Computed values

formula  system  functional  remark  lowest of the three Ar vibrational frequencies with host atoms fixed [cm⁻¹]  middle of the three Ar normal-mode frequencies in a rigid host [cm⁻¹]  vibration frequency of the stiffest of the three argon modes in a static host [cm⁻¹]
an extra Ar atom in amorphous Ti37Al27C36  in one cell, at the highest saddle of the easiest endless path, with nearby atoms Al 2.55, Al 2.60, Al 2.65, Al 2.85, Al 3.07, Al 3.11, Al 3.22, Ti 3.45, Ti 3.56 Å away  r2SCAN  a learned potential made the glass; no mode is imaginary here, as the unstable one also moves the host  117  197  240